First-principles data

LaSO₃Cl in P2₁/m was studied in r2SCAN+D3(BJ)-ATM, where its orientationally averaged electronic relative permittivity εr,∞ equals 2.789 and its n_avg (long-wavelength limit, mean over directions) equals 1.670.

KNaZn2P2 in P-3m1 was studied in DFT (PBEsol) (remark: doubtful), where its orientationally averaged electronic relative permittivity εr,∞ equals 8.652, its orientation-averaged phonon thermal conductivity at 300 K equals 4.569 W/mK, its κL (⊥ c, 300 K) equals 6.218 W/mK, its c-axis κ_lat at 300 K equals 1.271 W/mK, its isotopically pure lattice thermal conductivity κ_pure at 300 K, averaged over x, y and z equals 4.716 W/mK and its n_avg (long-wavelength limit, mean over directions) equals 2.941.

BaMgS2 in Pmmn was studied in DFT (PBEsol), where its orientationally averaged electronic relative permittivity εr,∞ equals 5.201 and its n_avg (long-wavelength limit, mean over directions) equals 2.280.

Within DFT (PBEsol), NaIn₂I₃ in Immm ((010) in-plane biaxial strain of -4.5%, no out-of-plane cell relaxation) is found to have an orientationally averaged electronic relative permittivity εr,∞ of 7.504 and a n_avg (long-wavelength limit, mean over directions) of 2.739.

CsNaCdSe₂ in I-4m2 was studied in DFT (PBEsol) (remark: doubtful), where its orientationally averaged electronic relative permittivity εr,∞ equals 5.454 and its n_avg (long-wavelength limit, mean over directions) equals 2.335.

Within DFT (PBEsol), KCaI₃ in R-3 is found to have an orientationally averaged electronic relative permittivity εr,∞ of 3.286, a n_avg (long-wavelength limit, mean over directions) of 1.813 and a birefringence (ne − no) of -0.019.

Within DFT (PBEsol), Au3Al2GaSe6 in C2/m (remark: doubtful) is found to have an orientationally averaged electronic relative permittivity εr,∞ of 9.599 and a n_avg (long-wavelength limit, mean over directions) of 3.098.

Within GAM, Al2AsSb in P-4m2 (remark: doubtful) is found to have an orientationally averaged electronic relative permittivity εr,∞ of 11.37 and a n_avg (long-wavelength limit, mean over directions) of 3.372.